Calculated properties

## InGaZnO4 in a low-density amorphous state at 5.53 g/cm³, O atom (bonded to 4 In; 3.71 Å from the defect) at interstitial H (charge +1; as a hydroxyl; nearest metals In at 2.6 Å, Zn at 2.7 Å, In at 2.8 Å, Ga at 3.0 Å and In at 3.1 Å)
LAK on r²SCAN geometries results
remark: such values missed their lab check; a learned potential made the glass
¹⁷O quadrupole coupling C_Q (eQV_zz/h): 1.55 MHz